Simulation summary

| crystal | system | method | p-orbital spin population in the atom's PAW sphere [electrons] |
|---|---|---|---|
| rutile SnO2 | Sn-site Os (Os_{Sn}), charge +1, spin 3/2, about D2h symmetry, nucleus: O with 1 Os at 1.98 Å and 2 Sn at 2.12 Å, 1.98 Å from the atom with the most spin, mean of 2 alike | hybrid DFT (HSE06) | 0.064 |